1. Cu2Cr3TaS8 in P2/m, Co substituting for Cu, 1 in 4: N12 (remark: not the ground state; doubtful: it includes the strain energy of another functional's geometry) ΔE$_{sub}$ 0.21 eV
2. Ru3 V2 in I4/mmm, zirconium at the vanadium position, 1-in-10 replacement: DFT (PBEsol) ΔE$_{sub}$ 0.16 eV
3. In3Au3PdSn2 in P3m1, Cd substituting for Sn (10-fold site), 1 in 8: HSE06 hybrid DFT (remark: doubtful) ΔE$_{sub}$ -0.25 eV
4. Cd2 Te7 Zn5 in P1, mercury at the zinc position (site 2 of 5), 1-in-10 replacement: r2SCAN meta-GGA ΔE$_{sub}$ 0.78 eV
5. Cu3AsS4 in P-43m, Pb substituting for Cu, 1 in 12: r2SCAN meta-GGA ΔE$_{sub}$ 1.07 eV
6. Pt4 Ru5 in I4/mmm, copper at the platinum position, 1-in-12 replacement: DFT (PBEsol) ΔE$_{sub}$ 0.79 eV
7. Ir2 Zr1 in I4$_1$/amd, niobium at the zirconium position, 1-in-8 replacement: DFT (PBEsol) ΔE$_{sub}$ 0.51 eV
8. Cu6 O8 Zn1 in Fm$\bar{3}$m, aluminum at the zinc position, 1-in-4 replacement: DFT (PBEsol) ΔE$_{sub}$ -3.76 eV
9. 2H-NbS2 in P63/mmc, C substituting for S, 1 in 16: SevenNet-l3i5 (machine-learned potential) (remark: doubtful: it includes the strain energy of another functional's geometry) ΔE$_{sub}$ 3.70 eV
10. Ti3Cu4Al2 in P-3m1, Cd substituting for Al, 1 in 8: r2SCAN meta-GGA ΔE$_{sub}$ 1.09 eV
11. Ag1 Na1 O1 in Cmme, magnesium at the silver position, 1-in-8 replacement: r2SCAN+rVV10 ΔE$_{sub}$ -1.36 eV
12. Au1 In2 in P31m, silver at the gold position (site 1 of 2), 1-in-9 replacement: DFT (PBEsol) ΔE$_{sub}$ 0.57 eV
13. Ag2 Al1 Te4 Zn1 in I$\bar{4}$, tin at the aluminum position, 1-in-4 replacement: r2SCAN meta-GGA ΔE$_{sub}$ 0.43 eV
14. ordered Sn$_{0.125}$Ge$_{0.25}$Si$_{0.625}$ in I$\bar{4}$2m, antimony at the silicon position (next to 4 Si), 1-in-25 replacement: DFT-LDA (remark: doubtful: it includes the strain energy of another functional's geometry) ΔE$_{sub}$ 1.05 eV
15. wurtzite-stannite Cu$_2$ZnSnS$_4$, selenium at the sulfur position (site 1 of 3), 1-in-16 replacement: SevenNet-0 (machine-learned potential) ΔE$_{sub}$ 0.18 eV
16. A15 Cr$_3$Ge, magnesium at the germanium position, 1-in-8 replacement: DFT (PBEsol) ΔE$_{sub}$ 2.68 eV
17. rock-salt InTe, scandium at the indium position, 1-in-16 replacement: DFT (PBEsol) ΔE$_{sub}$ -1.78 eV
18. 1T-SiTe$_2$, bismuth at the tellurium position, 1-in-36 replacement: HSE06+D3(BJ) (remark: doubtful: it includes the strain energy of another functional's geometry) ΔE$_{sub}$ 0.71 eV
19. Pd1 Ti3 in Pm$\bar{3}$n, mercury at the palladium position, 1-in-8 replacement: PET-MAD-S 1.6 (machine-learned potential) ΔE$_{sub}$ 0.99 eV
20. Ag4 Mg6 Y1 in P$\bar{6}$m2, manganese at the magnesium position (13-fold site), 1-in-18 replacement: SevenNet-l3i5 (machine-learned potential) ΔE$_{sub}$ 1.07 eV
21. Sr3Au9Ag2 in C2/m, Ni substituting for Au (8-fold site), 1 in 18: r2SCAN+rVV10 (remark: doubtful: it includes the strain energy of another functional's geometry) ΔE$_{sub}$ 0.81 eV
22. Mg1 Te2 in Pnnm, antimony at the tellurium position, 1-in-32 replacement: r2SCAN meta-GGA ΔE$_{sub}$ 1.30 eV
23. ScInN2 in C2/c, O substituting for N (next to 3 In and 3 Sc), 1 in 16: r2SCAN meta-GGA ΔE$_{sub}$ -1.91 eV
24. Fe4 Sc1 Ta1 in F$\bar{4}$3m, hafnium at the tantalum position, 1-in-4 replacement: PET-OMat-S (machine-learned potential) ΔE$_{sub}$ -0.45 eV